compound  symmetry  system  functional  remark  formation enthalpy [eV]
Cs$_3$ClBr$_2$  P$\bar{3}$m1, trigonal  neutral antisite Br on the Cl sublattice (Br$_{Cl}$), vs. pure elements, 24 atoms/cell  HSE06  doubtful: it includes the strain energy of another functional's geometry  0.28
La$_2$Pd$_4$As$_3$Te  P$\bar{4}$m2, tetragonal  neutral antisite As on the Pd sublattice (As$_{Pd}$) (site 3 of 3), vs. pure elements, 30 atoms/cell  r2SCAN  -  1.54
gallium monoselenide  -  neutral antisite Ga on the Se sublattice (Ga$_{Se}$) in a sheet, 36-atom simulation cell, Ga-rich chemical potentials  PBEsol  -  2.00
RuPdSi$_4$  R$\bar{3}$m, rhombohedral  neutral Ru vacancy (V$_{Ru}$), vs. pure elements, 24 atoms/cell  PBEsol  -  1.88
YRhBi$_2$  P4/nmm, tetragonal  neutral Rh vacancy (V$_{Rh}$), vs. pure elements, 32 atoms/cell  SevenNet-0 (machine-learned potential)  -  0.41
RhNi$_3$Se$_8$  P$\bar{3}$m1, trigonal  neutral antisite Se on the Ni sublattice (Se$_{Ni}$), vs. pure elements, 36 atoms/cell  HSE06+D3(BJ)  doubtful: it includes the strain energy of another functional's geometry  1.77
Sc2AgAl2  P4/mbm  neutral Ag vacancy, 30-atom cell, from the pure elements  r2SCAN  -  1.82
LiBaP  P$\bar{6}$m2, hexagonal  neutral P vacancy (V$_{P}$), vs. pure elements, 54 atoms/cell  HSE06  doubtful: it includes the strain energy of another functional's geometry  3.79